* HfPtGe (Pnma), (001) facet, 15.3 Å film: mBEEF (remark: doubtful: it includes the strain energy of another functional's geometry) E_surf 2.18 J m-2
* Ba2Sr2S3O (I4/mmm): SG4 average electronic part of the relative permittivity 4.854, orientationally averaged refractive index in the long-wavelength limit 2.203
* TiNiGa (P-62m), (10-10) surface, 17.4 Å film: PBEsol E_surf 2.41 J m-2
* BaSrCdAs2 (Cmc21), (100) facet, 9.0 Å film: PET-OMat-S (machine-learned potential) E_surf 0.68 J m-2
* LaIr2GaGe (P4/nmm), (100) facet, 8.4 Å film: PBEsol average DOS within approximately ±0.2 eV of the Fermi level 0.584 states/eV per atom
* Fe3Sn7 (Im-3m), neutral boron in an interstitial position, 40-atom cell, Fe-rich: PET-OMat-S+D3(BJ) (machine-learned potential) formation energy E_f 2.28 eV
* ordered RhCoHgAl0.5Ga0.5 (P-4m2): SOGGA net spin moment 0.05 μB/atom
* Al4PAs3 (P3m1), (11-20) surface, 9.9 Å film: SCAN+rVV10 valence band maximum below the vacuum level 5.78 eV